DFT results

The (Sr_Hf + Si_Hf) complex in monoclinic HfO2 (charge -1, spin 1/2, about C1 symmetry, nucleus: O with 1 Si at 1.73 Å, 1 Hf at 2.26 Å and 1 Sr at 2.61 Å, 2.08 Å from the atom with the most spin) was studied in r2SCAN on HSE06 geometries (remark: this charge is never the stable one), where its quadrupole coupling eQVzz/h of ¹⁷O equals 7.18 MHz and its net spin on the atom (in its Voronoi cell) equals 0.447 electrons.
The (H_i + V_Al) complex in θ-Al2O3 (charge +1, spin 3/2, on the Al site with 4 O at a mean 1.77 Å, about Cs symmetry, nucleus: O with 2 Al at 1.91 Å, with the most spin) was studied in r2SCAN on HSE06 geometries, where its quadrupole coupling eQVzz/h of ¹⁷O equals -15.0 MHz and its net spin on the atom (in its Voronoi cell) equals 0.888 electrons.